formula  symmetry  case  theory  workfunction [eV]
Zr5Si3B  P63/mcm  (11-22) surface  r²SCAN  3.57
Mn5Co6Ga(100)  Cmmm  -  r²SCAN  4.46
Cu2ZrTe3(20-1)  C2/m  -  PBEsol  4.44
V5C2(20-1)  C2/c  -  r²SCAN  4.31
LiAg3O4(1-11)  P-1  -  r²SCAN  5.49
Ti4WIr3(001)  I4/mmm  -  r²SCAN  4.16
AcGe2(112)  I41/amd  -  r²SCAN  3.57
LuMg2Ir  Cmcm  (001) surface  r²SCAN  3.25
LaGeH(001)  Pnma  -  r²SCAN  3.06
Ni4Sn  Imma  (013) surface  r²SCAN  4.46
Sc3Fe(010)  Cmcm  -  r²SCAN  3.30
Ti2CuSi4(131)  Cmcm  -  r²SCAN  4.49
B2 RuGa(110)  Pm-3m  -  r²SCAN  4.73
Nb6RhPd(312)  Pm-3  -  r²SCAN  3.93
Hf2CuGa3  Cm  (010) surface  r²SCAN  4.44
Ca2RhAl3  P63/mmc  (10-10) surface  r²SCAN  2.90
Sr2AuN(010)  Cmcm  -  r²SCAN  3.74
HfGaGe  Cmcm  (010) surface  r²SCAN  4.12
SnTa3S6  P63/mcm  (0001) surface  r²SCAN  4.21
TaNbCu2Al2  Amm2  (010) surface  r²SCAN  4.52
TaMo7  Immm  (010) surface  r²SCAN  4.53
SrZnGa(10-12)  P63/mmc  -  r²SCAN  3.36
Ba3In(10-10)  P63/m  -  r²SCAN  2.29
PrPd2Sn4(101)  Pnma  -  r2SCAN+rVV10  4.37